First-principles data

Pb3HfNb2O9 [#65], +2% biaxial strain in the (100) plane, other dimensions held / WC / average DOS within approximately ±0.4 eV of the Fermi level 0.322 states/eV per atom / energy difference ΔE with respect to the unstrained lattice 13.35 meV per atom / mean in-plane stress σ∥ (positive = tensile) 7.509 GPa
skutterudite cobalt triphosphide, -0.75% biaxial strain in the (111) plane / LDA (remark: doubtful) / average DOS within approximately ±0.4 eV of the Fermi level 0.055 states/eV per atom
Mo6C5 [#12], +1% uniaxial strain along [100] / vdW-DF-cx / average DOS within approximately ±0.4 eV of the Fermi level 0.583 states/eV per atom
Co2NiPt2CuAl6 [#25] / PBEsol / average DOS within approximately ±0.4 eV of the Fermi level 0.374 states/eV per atom
W2MoReS8 [#156], +2.4% uniaxial strain along [11-20] / PBE+D3(BJ) / average DOS within approximately ±0.4 eV of the Fermi level 0.256 states/eV per atom / energy difference ΔE with respect to the unstrained lattice 5.124 meV per atom / uniaxial stress (tension positive) 3.712 GPa
ScB2N3 [P63/mmc], on the lattice of AlB2N3 / r2SCAN+rVV10 / average DOS within approximately ±0.4 eV of the Fermi level 0.217 states/eV per atom
Zr4GeAs7 [Pm], on the lattice of Zr4GeSb7 / PBEsol / average DOS within approximately ±0.4 eV of the Fermi level 0.320 states/eV per atom
Co [Fm-3m] / RPBE (remark: doubtful) / average DOS within approximately ±0.4 eV of the Fermi level 2.293 states/eV per atom